DFT results

single-silanol-terminated (101) surface of α-cristobalite SiO2 with a hydroxyl density of 4.9 nm⁻², etch step (*O)2Si(OH)2 + HF(g) → (*O)SiF(OH)2 + *OH (HF breaking the Si-O back bond; once the site has reacted with 1 H2O), simulation cell of 1.63 nm²
functional: r2SCAN+rVV10
Si–F distance of the newly created bond at the product geometry: 1.58 Å
O–H distance of the newly created bond at the product geometry: 0.96 Å